wurtzite aluminium nitride, Au at the Al position, spin-polarized, total moment 2 μB at charge state +2 and 3 μB at charge state +1 | DFT-r2SCAN (remark: one charge would lose its carrier to a band; this method missed its lab check) | double donor level (2+/1+) above E_v: -0.30 eV | double donor level (2+/1+) below E_c: 5.21 eV